Computed values

Compound; Space group; System; Functional; Remark; Result
Hg2Zn5S7; I-4m2; -1% equibiaxial strain in (001); HSE06; -; average electron effective mass 0.21 m_e
ZnPb4S3Se2; I4/mmm; -; MS-PBEl; doubtful: it includes the strain energy of another functional's geometry; heat of formation -0.4 eV atom⁻¹